DFT results

the CH3C* → CH2C* + H* step on the (001) face of Al/Cu-terminated η2-CuAl, indexed with b < c < a was studied in optB88-vdW//rev-vdW-DF2 (remark: the same calculation in rev-vdW-DF2 missed its lab check), where its E_a from the adsorbed reactant equals 1.27 eV.
Within PBEsol ΔSCF on r2SCAN+rVV10 geometries, an O atom (bonded to H and C; donating 2 H bonds to O) of intact adsorbed acetylacetone (enol) on bare Cu2O(111) surface (adsorbed at a surface density of 0.81 × 10¹⁴ per cm²) (remark: not checked against measurements; another termination may be more stable; the surface is metastable, as it has a lower form; includes a rearrangement of the slab; less sure, as electrons probably drifted into a level that the hole pulls down) is found to have a ΔE_B(O 1s) relative to O bonded to H and C in the free Hacac molecule of -0.08 eV.
Within r2SCAN molecular dynamics, the recoil ejection of MoCl from the surface of molybdenum (100) (clean starting surface, added chlorine coverage 2.5 nm⁻²) (MoCl kicked as a unit along the outward surface normal, shared ligands included, bound by 9 Mo-Mo and 1 Cl-Mo bonds, Mo 2.12 Å below the topmost atom, 0.79 nm² supercell, T = 0 K, one 8.093 eV recoil trajectory) is found to have a largest force drawing MoCl back toward the surface of 4.11 eV/Å, an outward normal displacement Δz of MoCl at the force maximum of 0.62 Å, a MoCl exit angle relative to the normal as it clears the surface of 34 degrees, a lateral kinetic energy of MoCl as it clears the surface of 0.17 eV, a rotational and vibrational kinetic energy of MoCl on leaving the surface of 0.24 eV and a kinetic energy E_k of the slab as the MoCl comes free of the surface of 0.27 eV.
An O atom (bonded to 2 Ga and 1 Zn; 3.20 Å from the defect) at an O vacancy (charge 0; the missing O was bonded to 2 Ga and 1 Zn; nearest metals Ga at 1.6 Å, Zn at 1.7 Å, Ga at 2.8 Å, Zn at 3.0 Å and Ga at 3.2 Å) in Ga-Zn-O in the amorphous phase (Ga:Zn at. ratio 1:1) was studied in r²SCAN (remark: such values missed their lab check; a learned potential made the glass), where its oxygen-17 quadrupolar coupling C_Q equals 5.43 MHz and its quadrupolar asymmetry equals 0.60.
Within r2SCAN + T-matrix and Boltzmann transport, C on In's site in zinc-blende InP (F-43m) (charge -1, C relaxed off the site, no free-carrier scattering, 1e20 defects/cm³) (remark: this method missed its lab check on dopants that give free carriers; rough, as its electronic state depends on the k-points) is found to have a phonon thermal conductivity at 300 K with the defect's mass mismatch but unchanged force constants of 33.5 W m⁻¹ K⁻¹.
Within PBEsol ΔSCF on r2SCAN+rVV10 geometries, an O atom (in H2IO3Si; bonded to O and Si) of the adsorbed product of the step O-SiH2I* + O3 → O-SiHI(OOOH)* (earlier: SiH2I2 binds at O-H and loses I as HI) on α-cristobalite SiO2(101) surface with 4.9 single silanol groups per nm² (adsorbed at a surface density of 0.61 × 10¹⁴ per cm²) (remark: not checked against measurements; the product may have lower forms) is found to have a BE(O 1s) − BE(O 1s, O bonded to O in O3 gas) of -2.83 eV.
a freestanding HfO2 membrane with (101) faces and 12 cation layers, derived from the polar oIII polymorph (Pca2_1) (spontaneous polarization along c, positive termination gains 1 F⁻ and negative termination has 1 O swapped for F, both per 36 Å²) was studied in one-shot HSE06 on r2SCAN+rVV10 orbitals and geometries (remark: not checked against measurements; the bare film is only metastable), where its reaction energy per pair of surface charges added to the bare film, consuming HF and releasing H2O (negative = favorable) equals -4.645 eV and its change in ionization potential relative to the bare film (from the bulk VBM, averaged over both surfaces) equals 0.54 eV.
A Zn atom (bonded to 5 O; to 4 O without the defect; 2.34 Å from the defect) at an O vacancy with one H 3.7 Å away (charge -1; as H on metal; the missing O was bonded to 2 In and 2 Zn; the metals nearest to the vacant site are Zn at 1.8 Å, In at 2.0 Å, Zn at 2.3 Å, In at 2.7 Å and In at 3.4 Å) in a-InGaZnO (In:Ga:Zn = 5:1:6) was studied in HSE06 on r2SCAN geometries (remark: such values missed their lab check; a learned potential made the glass; it may ionize in a larger cell; metals trap two of the electrons, and in HSE06 such forms are almost never as stable as charge +1), where its C_Q(⁶⁷Zn) equals 33.8 MHz.
Within r2SCAN on HSE06 geometries, the O–C complex (ON–CN) in aluminum nitride (AlN) (charge +1, spin 1/2, about C1 symmetry, nucleus: Al with 3 N at 1.86 to 1.89 Å and 1 C at 2.04 Å, 2.04 Å from the atom with the most spin) (remark: the isotropic part lacks core polarization) is found to have an a_iso(²⁷Al) of 49.4 MHz and a ²⁷Al anisotropic hyperfine constant b (A∥ = a + 2b) of 17.6 MHz.
Within HSE06-D3(BJ)//r2SCAN+rVV10, the reaction Li* + F* + CH3SH(g) → Li(SCH3)* + HF(g) at a top Li atom (originally bonded to 5 F) on LiF(100) slab (simulation cell with a 1.18 nm² cross-section parallel to the surface) (remark: not checked against measurements) is found to have a ΔE_rxn for the ligand-uptake step of 1.22 eV.
Zn2SnO4 (P4122) with Ta on 6.25% of the Sn sites (7.7×10²⁰ cm⁻³) (periodic array of neutral dopants, at the undoped r2SCAN lattice, no spin-orbit coupling) was studied in LAK on r2SCAN geometries (remark: not checked against measurements), where its centre of the Ta d level in the conduction band measured from the top of the valence band equals 4.35 eV, its E_min − E_VBM for the Ta d level in the conduction band equals 4.06 eV, its upper limit of the conduction-band Ta d level above the valence band maximum (VBM) equals 4.74 eV, its occupancy of the Ta d level in the conduction band equals 0.0 % and its Ta character of the Ta d level in the conduction band equals 63 %.
An interstitial Ru atom (Ru_{i}) in 4H-silicon carbide (4H polytype, charge +1, spin 1/2, about Cs symmetry, nucleus: C with 4 Si at 1.86 to 1.98 Å and 1 Ru at 2.35 Å, 2.35 Å from the atom with the most spin) was studied in PBEsol on HSE06 geometries (remark: rough, as it's sensitive to the k-mesh), where its isotropic ¹³C hyperfine coupling constant equals 9.62 MHz and its axial component b of the carbon-13 hyperfine tensor (A∥ = a + 2b) equals 4.98 MHz.
Within TASK, interstitial Ga near the interface of amorphous SiO2 on amorphous InGaZnO4 (model 2) (2.3 Å into the amorphous SiO2 from interface 2, bonded to 5 O at charge +3, bonded to 1 O at charge +1) (remark: one site in one model; shallow levels aren't counted; its depth differs with its charge) is found to have a stable charge state at the VBM of amorphous InGaZnO4 of 3 e and a most stable charge state when E_F lies at the CBM of a-InGaZnO4 of 1 e.
Within transition-state theory on r2SCAN+rVV10, the etch step F2(g) → F (on a further Ge and a further Ge) + F (on the site's neighbour Ge), with the surface's Ge-Ge parted (the first reaction of F2 near the Si-Ge back bond of (*Ge)(*GeF)(*Si)SiF) on fluorine-passivated Si0.5Ge0.5(100)-2×1 surface with a single F bonded to every dimer atom (near the site: one Ge that starts bonded to Si at 2.39, Ge at 2.44, Ge at 2.44 and Ge at 2.45 Å, 1.22 nm² cell) (remark: this method missed its lab check on barriers; another bond may react more easily; one random arrangement of the alloy) is found to have a log10(r/s⁻¹) for barrier crossing per vacant site from the gas at 1 Torr and 600 °C of 4.6.
A Co-for-La substitution (CoLa) in A-lanthanum oxide (net magnetization 5 μB (q = +1), 4 μB (q = 0)) was studied in r²SCAN (remark: such values missed their lab check), where its structural relaxation energy of the q = +1 state from the atomic positions of the q = 0 state equals 0.87 eV, its S (q = +1, from the q = 0 geometry) equals 23, its energy of the effective phonon mode at charge +1, 1D configuration coordinate for the +1/0 transition equals 31 meV, its structural relaxation energy of the q = 0 state from the atomic positions of the q = +1 state equals 0.95 eV, its S (q = 0, from the q = +1 geometry) equals 26 and its energy of the effective phonon mode at charge 0, 1D configuration coordinate for the +1/0 transition equals 30 meV.
Ca on Ga's site next to S on N's site in wurtzite GaN (P63mc) (net spin 1 μB at charge +1 and 0 μB at charge 0) was studied in HSE (remark: the carrier changes its orbital on the way; from an extrapolated curve; such barriers missed their lab check, and real ones can be far lower), where its classical barrier to hole trapping by the defect in charge state 0, from configuration-coordinate curves equals 0.03 eV.
Tin impurity atoms dissolved in orthorhombic dinickel silicide (Ni2Si) (Pnma, No. 62) (chemical potentials bounded by the elemental phases or spontaneous vacancy formation, competing compounds not considered) was studied in optB86b-vdW on r2SCAN geometries (remark: not checked against measurements; this route is in doubt), where its equilibrium activation energy for diffusion by the interstitial mechanism, relative to its most stable site (Ni-rich limit) equals 6.68 eV and its equilibrium activation energy for diffusion by the interstitial mechanism, relative to its most stable site (Si-rich limit) equals 5.07 eV.
Within r2SCAN+rVV10, the reaction P-O + HBr → P-Br + H-O of one molecule with one P-O bond in P2O5-SiO2 glass with an atomic ratio Si:P of 8:1 (model composition Si32P4O74) (at a single typical bond 1.54 Å long, where the attacked phosphorus has 4 P–O bonds and the leaving oxygen has 1 O–P and 1 O–Si bonds 157° apart) (remark: not checked against measurements; the glass is a bond-switching model) is found to have an E(pre-reaction complex) − E(empty glass) − E(free molecule) of -0.43 eV.
Within r2SCAN+rVV10 on rescaled rev-vdW-DF2 geometries, Nb in place of one Rh atom 0.2 Å below the Al/Rh-terminated RhAl(110) surface (remark: the same calculation in rev-vdW-DF2 missed its lab check on pure metals) is found to have an energy to replace one rhodium atom with niobium using the elemental solids as reservoirs of 2.50 eV and an energy of the impurity at this site relative to the same kind of site 4.3 Å deep (negative means more stable here) of -0.98 eV.
a free-standing Hf0.5Zr0.5O2 slab (parent phase: tetragonal P42/nmc, orientation: (112), cation layers: 8) (orientation given in the axes of a 3.6 × 3.6 × 5.2 Å cell, Hf planes alternating with Zr planes, 1 NH3 per surface, in-plane cell area 37 Å²) was studied in one-shot HSE06 on r2SCAN+rVV10 orbitals and geometries (remark: not checked against measurements; it may have no barrier to the lower form; rough, as the bare film leaves this phase; only metastable), where its average adsorption energy E_ads per NH3 molecule, referenced to the clean slab (negative if favourable) equals -1.168 eV.
the reaction Mo(N(CH3)2)4* → Mo(N(CH3)2)3* + N(CH3)2* on Si-terminated tetragonal MoSi2(112) precovered with 4.8 I per nm² (1.65 nm² cell) was studied in rev-vdW-DF2 (remark: this method missed its lab check on clean surfaces' barriers; includes a transfer of charge that depends on the cell, and is probably overstated; the surface itself rearranges; the layer rearranges into a higher form than its reference, and a lower one may exist; only an estimate, as no saddle converged), where its E_a from the adsorbed reactant equals 1.36 eV.
Within r²SCAN, an In atom (bonded to 6 O at 2.07 to 2.50 Å) in In-Ga-O in the amorphous phase (In:Ga at. ratio 1:2) (melt-quench model no. 3, without defects) (remark: such values missed their lab check, which had only other elements; a learned potential made the glass) is found to have a quadrupole coupling constant C_Q of ¹¹⁵In of -262 MHz and a quadrupolar asymmetry of 0.58.
Within harmonic transition-state theory on rev-vdW-DF2, the reaction RhCl3* + B* → RhCl2* + BCl* on Rh(111) precovered with 23.8 B per nm² (1.01 nm² cell) (remark: this method missed its lab check on clean surfaces' barriers; the surface itself rearranges; the layer rearranges into a lower form than its reference; an adsorbed state may be short-lived; it may split as it lands; the layer has a lower arrangement that the search missed; the barrier may be too high, as the path starts above the reactants' lowest state; may be too fast, as any rise to the separated fragments isn't counted) is found to have a log10 k_fwd (s⁻¹ per site, unit coverages) at 200 °C of -2.1, a log10 k_fwd (s⁻¹ per site, unit coverages) at 300 °C of 0.4 and a log10 k_fwd (s⁻¹ per site, unit coverages) at 400 °C of 2.2.
ZrO2 + 3.12 at.% Mg + 6.25 at.% Ta (cation basis), orthorhombic Pbca, antipolar (no applied stress, one SQS realization with cell contents Zr29Ta2MgO64) was studied in HSE06 on r2SCAN+rVV10 geometries (remark: not checked against measurements), where its shift of the highest occupied level from its position in the polar Pca2_1 phase, using anion alignment equals -0.07 eV and its conduction band minimum relative to that of the polar Pca21 phase (aligned at the anions) equals -0.12 eV.
Within r2SCAN-D4//ωB97X-D3(BJ), the product complex of the gas-phase silylation Ni(tmeda)Cl2 + SiH4 → Ni(tmeda)(SiH3)Cl + HCl (triplet; tmeda: tetramethylethylenediamine) (remark: not checked against measurements) is found to have a ΔH(298 K) relative to separated reactants of 96.7 kJ mol⁻¹.
gaseous GaMe3(py) (name: trimethyl(pyridine)gallium) was studied in ωB97M-V//ωB97X-D3(BJ) (remark: not checked against measurements), where its vertical ionization energy equals 8.50 eV, its ionization energy (adiabatic) equals 7.43 eV, its vertical electron affinity (VEA) equals 0.11 eV, its adiabatic electron affinity (EA_a) equals 0.56 eV and its anion vertical detachment energy equals 0.82 eV.
The reaction S-S + H2O → S-OH + H-S of one molecule with one S-S bond in glassy GeS2 (typical single bond, r = 2.06 Å, attacked S (1 S, 1 Ge), leaving S (1 S, 1 Ge, 102° to the bond)) was studied in PBE0-D3(BJ) on r2SCAN+rVV10 geometries (remark: barely checked against measurements; a learned potential made the glass; probably about 0.2 eV too low, to judge by coupled cluster on molecules; the highest of 2 saddles), where its E_TS (vs. free gas + empty glass) equals 2.89 eV and its activation energy E_a from the lowest-energy pre-reaction state at the bond equals 3.16 eV.
Within r²SCAN, t-phase HfO2 (space group P42/nmc) with 12.5 cation% Sc and 6.25 cation% W (no applied stress, one SQS realization with cell contents Hf26Sc4W2O64) (remark: not checked against measurements; the tetragonal cell is distorted, and is tetragonal only on average) is found to have an average ion-clamped dielectric constant ε_∞ of 4.80.
An ordered monolayer of the carboxylic acid C5H10O2 (R-COOH → RCOO* + ½ H2, R = butyl) on clean β-Mo2N (001) surface (5.54 molecules/nm², 1 per cell) was studied in r2SCAN+rVV10 on rev-vdW-DF2 geometries (remark: not checked against measurements; r2SCAN+rVV10's magnetism here may be an artefact; the uncoated surface has a lower, rebuilt form), where its grafting energy per molecule from the vapour onto the ungrafted surface (favourable when negative) equals -2.90 eV.
Within ωB97M-V/SMD//B3LYP-D4, the aqueous cleavage of the Si-O bond of Si(OH)3-OAs(OH)2 (a cluster model of arsenic-doped oxide) by H3PO4 with H3O⁺ (3 further explicit waters, etchant at 1 mol/L, its parts already together, associative path) (remark: this method missed its lab check) is found to have a Gibbs energy of activation at 25 °C taken as the largest increase from the reactants or any preceding minimum of 58.3 kJ mol⁻¹ and a common logarithm of the transition-state theory (TST) rate per bond per second with 1 molar pre-associated etchant at 25 °C of 2.6.
Within HSE, Sc on Mg's site in MgO (Fm-3m) (net spin 0 μB at charge +1 and 1 μB at charge 0) is found to have a configuration-coordinate difference ΔQ between the q = +1 and q = 0 equilibrium geometries of 1.15 amu^½ Å and a largest atomic displacement between the +1 and 0 charge states of 0.11 Å.
free-standing Al2O3(-201) (θ parent phase, C2/m, thickness of 6 cation layers) (2×1 slab with H2O adsorbed on both sides, 2 per 41 Å² on each, indexed to a 11.8 × 2.9 × 5.6 Å cell) was studied in r2SCAN+rVV10 (remark: not checked against measurements), where its effective CN in cation plane 1, numbered from the surface inward and averaged over both faces equals 4.9, its effective CN in cation plane 2, numbered from the surface inward and averaged over both faces equals 4.8 and its effective CN in cation plane 3, numbered from the surface inward and averaged over both faces equals 4.9.